First-principles data

Pt3Au2Ag (Amm2), (010) surface, 5.5 Å film by BLYP → WF 5.00 eV